Simulation summary

ZrTaNbN3 (Amm2) by PET-OMat-S (machine-learned potential) => Hill shear modulus 152.2 GPa, Hill-averaged Young's modulus 389.9 GPa
Au (Fm-3m) by DFT-LDA => bulk elastic modulus 197 GPa; vs experiment: bulk modulus = 173 GPa (fcc)
MoS2, two-dimensional (2D) nanosheet by GFN1-xTB (tight binding) => conduction-band effective mass 0.53 m_e
Au4BN2Cl (P4/mmm) by PET-OMAD-S (machine-learned potential) => cell volume per atom 15.4 A^3/atom
BiFeO3 (R3c), +0.5% biaxial strain in the (0001) plane by GGA-PBEsol (remark: not the ground state) => D(E) averaged from about 0.2 eV below to about 0.2 eV above E_F 0.609 states/eV per atom, DOS spin polarization near E_F -63.13 %, largest local magnetic moment (spin contribution) 2.825 μB, energy difference ΔE with respect to the unstrained lattice 0.391 meV/atom, mean in-plane stress σ_∥ (positive = tensile) 1.263 GPa; vs experiment: unstrained BiFeO3 (R3c): ordered moment = 3.8 μB (for Fe, approximate)
WMo3S8 (P-6m2), +1% biaxial strain in the (0001) plane by GFN1-xTB (tight binding) (remark: doubtful: it relaxed to a cell whose proportions differ from the given one's by over 8%) => cell volume per atom 17.9 A^3/atom
orthorhombic FeB4 by PW91 => D(E) averaged from about 0.2 eV below to about 0.2 eV above E_F 0.313 states/eV per atom
AuGaSSe (P-6m2), on the lattice of InGaSSe by PBE+D3(BJ) => mean nearest-neighbour distance 2.429 Å, mean bond length between the Au site and its 4 nearest neighbours 2.537 Å
EuNbO3 (Pm-3m) by GGA-PBEsol (remark: doubtful) => D(E) averaged from about 0.2 eV below to about 0.2 eV above E_F 0.312 states/eV per atom, DOS spin polarization near E_F 19.22 %
Li2Be2CTe (P4mm) by PW91 => formation enthalpy -0.10 eV per atom
MnCoNi2 (Pmmm), +1.5% biaxial strain in the (010) plane by GGA-PBE => calculated band gap 0.00 eV
Zn5S3Se2 (R3m) by GGA-PBEsol => conduction-band effective mass 0.14 m_e